{"formula": "Ni2Ga", "sg": "P63/mmc", "case": "r2SCAN structure", "xc": "PBEsol + Boltzmann transport with a constant mean free path", "remark": "the same calculation in r2SCAN missed its lab check; the lattice has imaginary phonons at 295 K in one or more functionals; so anisotropic that a polycrystal's value can lie far from the mean", "apparent carrier density 1/(e·abs(⟨RH⟩)) at 295 K [×10²² cm⁻³]": 19.2, "Hall mobility μH at 295 K per nanometer of mean free path [cm²/Vs]": 0.276}
{"formula": "LuNi", "sg": "Pnma", "case": "r2SCAN structure, axes b < c < a", "xc": "PBEsol + Boltzmann transport with a constant mean free path", "remark": "the same calculation in r2SCAN missed its lab check; so anisotropic that a polycrystal's value can lie far from the mean", "apparent carrier density 1/(e·abs(⟨RH⟩)) at 295 K [×10²² cm⁻³]": 14.1, "Hall mobility μH at 295 K per nanometer of mean free path [cm²/Vs]": 0.325}
{"formula": "Ni3Te2", "sg": "P21/m", "case": "r2SCAN structure, axes b < a < c", "xc": "LAK + Boltzmann transport with a constant mean free path", "remark": "the same calculation in r2SCAN missed its lab check", "apparent carrier density 1/(e·abs(⟨RH⟩)) at 295 K [×10²² cm⁻³]": 5.69, "Hall mobility μH at 295 K per nanometer of mean free path [cm²/Vs]": 0.677}
{"formula": "cubic rhenium trioxide", "sg": "Pm-3m, #221", "case": "at the r2SCAN equilibrium geometry", "xc": "r2SCAN + Boltzmann transport with a constant mean free path", "remark": "this method missed its lab check", "apparent carrier density 1/(e·abs(⟨RH⟩)) at 295 K [×10²² cm⁻³]": 2.54, "Hall mobility μH at 295 K per nanometer of mean free path [cm²/Vs]": 1.91}
{"formula": "PbS6Ta3", "sg": "P6_3/mcm, #193", "case": "at the r2SCAN equilibrium geometry", "xc": "r2SCAN + SOC + Boltzmann transport with a constant mean free path", "remark": "the same calculation in r2SCAN missed its lab check; so anisotropic that a polycrystal's value can lie far from the mean", "apparent carrier density 1/(e·abs(⟨RH⟩)) at 295 K [×10²² cm⁻³]": 0.518, "Hall mobility μH at 295 K per nanometer of mean free path [cm²/Vs]": 3.05}
{"formula": "Ga9Ni13", "sg": "C2/m, #12", "case": "r2SCAN-relaxed structure, b < c < a", "xc": "PBEsol + Boltzmann transport with a constant mean free path", "remark": "the same calculation in r2SCAN missed its lab check", "apparent carrier density 1/(e·abs(⟨RH⟩)) at 295 K [×10²² cm⁻³]": 26.3, "Hall mobility μH at 295 K per nanometer of mean free path [cm²/Vs]": 0.146}
{"formula": "CuHfSi2", "sg": "P4/nmm, #129", "case": "at the r2SCAN equilibrium geometry", "xc": "r2SCAN + Boltzmann transport with a constant mean free path", "remark": "this method missed its lab check", "apparent carrier density 1/(e·abs(⟨RH⟩)) at 295 K [×10²² cm⁻³]": 1.29, "Hall mobility μH at 295 K per nanometer of mean free path [cm²/Vs]": 3.28}
{"formula": "Ni2SbTe2", "sg": "P63/mmc", "case": "r2SCAN structure", "xc": "r2SCAN + SOC + Boltzmann transport with a constant mean free path", "remark": "the same calculation in r2SCAN missed its lab check; without dispersion, so weakly bound layers or chains may lie too far apart; so anisotropic that a polycrystal's value can lie far from the mean", "apparent carrier density 1/(e·abs(⟨RH⟩)) at 295 K [×10²² cm⁻³]": 2.44, "Hall mobility μH at 295 K per nanometer of mean free path [cm²/Vs]": 1.12}
{"formula": "delta-AuSn", "sg": "P6_3/mmc, #194", "case": "at the r2SCAN equilibrium geometry", "xc": "r2SCAN + Boltzmann transport with a constant mean free path", "remark": "this method missed its lab check", "apparent carrier density 1/(e·abs(⟨RH⟩)) at 295 K [×10²² cm⁻³]": 4.02, "Hall mobility μH at 295 K per nanometer of mean free path [cm²/Vs]": 1.40}
{"formula": "MoSn2", "sg": "P6222", "case": "r2SCAN structure", "xc": "r2SCAN + SOC + Boltzmann transport with a constant mean free path", "remark": "the same calculation in r2SCAN missed its lab check; so anisotropic that a polycrystal's value can lie far from the mean", "apparent carrier density 1/(e·abs(⟨RH⟩)) at 295 K [×10²² cm⁻³]": 1.28, "Hall mobility μH at 295 K per nanometer of mean free path [cm²/Vs]": 1.61}
{"formula": "C5Y4", "sg": "Pbam, #55", "case": "at the r2SCAN equilibrium geometry, lattice constants ordered c < a < b", "xc": "PBEsol + Boltzmann transport with a constant mean free path", "remark": "the same calculation in r2SCAN missed its lab check", "apparent carrier density 1/(e·abs(⟨RH⟩)) at 295 K [×10²² cm⁻³]": 4.11, "Hall mobility μH at 295 K per nanometer of mean free path [cm²/Vs]": 0.720}
{"formula": "Ag3BO3", "sg": "R32", "case": "r2SCAN structure", "xc": "PBEsol + Boltzmann transport with a constant mean free path", "remark": "the same calculation in r2SCAN missed its lab check; the lattice has imaginary phonons at 295 K in one or more functionals", "apparent carrier density 1/(e·abs(⟨RH⟩)) at 295 K [×10²² cm⁻³]": 0.958, "Hall mobility μH at 295 K per nanometer of mean free path [cm²/Vs]": 0.796}
{"formula": "half-Heusler NiSbZn", "case": "at the r2SCAN equilibrium geometry", "xc": "LAK + Boltzmann transport with a constant mean free path", "remark": "the same calculation in r2SCAN missed its lab check", "apparent carrier density 1/(e·abs(⟨RH⟩)) at 295 K [×10²² cm⁻³]": 3.19, "Hall mobility μH at 295 K per nanometer of mean free path [cm²/Vs]": 1.98}
{"formula": "CuGeTi", "sg": "Pnma, #62", "case": "r²SCAN geometry, b < a < c setting", "xc": "HSE06 + Boltzmann transport with a constant mean free path", "remark": "the same calculation in r2SCAN missed its lab check", "apparent carrier density 1/(e·abs(⟨RH⟩)) at 295 K [×10²² cm⁻³]": 2.51, "Hall mobility μH at 295 K per nanometer of mean free path [cm²/Vs]": 1.24}
{"formula": "AuITe2", "sg": "Pmma, #51", "case": "r2SCAN-relaxed structure, b < c < a", "xc": "LAK + Boltzmann transport with a constant mean free path", "remark": "the same calculation in r2SCAN missed its lab check; without dispersion, so weakly bound layers or chains may lie too far apart; its Fermi surface is small, so slight doping could change this greatly; so anisotropic that a polycrystal's value can lie far from the mean", "apparent carrier density 1/(e·abs(⟨RH⟩)) at 295 K [×10²² cm⁻³]": 0.0307, "Hall mobility μH at 295 K per nanometer of mean free path [cm²/Vs]": 6.74}
{"formula": "Cu2KSe2", "sg": "I4/mmm, #139", "case": "at the r2SCAN equilibrium geometry", "xc": "LAK + Boltzmann transport with a constant mean free path", "remark": "the same calculation in r2SCAN missed its lab check; so anisotropic that a polycrystal's value can lie far from the mean", "apparent carrier density 1/(e·abs(⟨RH⟩)) at 295 K [×10²² cm⁻³]": 1.34, "Hall mobility μH at 295 K per nanometer of mean free path [cm²/Vs]": 1.93}